Computed values

| Compound | Space group | Case | Functional | Remark | Result |
|---|---|---|---|---|---|
| TaAsS | Immm | (011) surface | r²SCAN+rVV10 | - | workfunction 5.12 eV |
| CaDyN2NbO4Ti | Pc | - | r2SCAN | without LO-TO splitting | highest optical phonon frequency at Γ 891 cm^-1 |
| InPb2Se4Tl | Cmmm | - | r2SCAN | - | compression modulus 48 GPa |
| Ni6Pd | R-3 | - | r2SCAN | - | site magnetic moment (max.) 0.85 μ_B; Js 0.73 T; magnitude of the spin polarization at the Fermi level 78 %; ferromagnetic stabilization energy relative to the lowest competing magnetic order 81 meV per magnetic atom |
| ScTiB4 | P6/mmm | - | r2SCAN | - | net magnetization 0.00 μ_B/atom |
| CRe8W | Pmn21 | - | r²SCAN, at 300 K with vibrations | - | mean atomic volume at T = 300 K (r²SCAN, lattice vibrations included) 13.97 Å³ per atom |
| B2Ba2HgO6 | Pnnm | - | r²SCAN0 | - | net magnetization 0.00 μ_B/atom |
| B2NiO7W | P1 | - | r²SCAN+U | - | ρ_calc 6.11 g/cm^3; E_hull (compound itself excluded from the hull) 75 meV/atom |
| CsScTe2 | R-3m | - | r²SCAN+rVV10 | - | net magnetization 0.00 μ_B/atom |
| IrLa4O7 | C2/m | - | r2SCAN | - | compression modulus 126 GPa |
| Pd2TiO6 | C2/m | - | r2SCAN | - | compression modulus 173 GPa |
| LiO4RhTi | Imma | - | r2SCAN | - | ΔEf -2.27 eV/atom |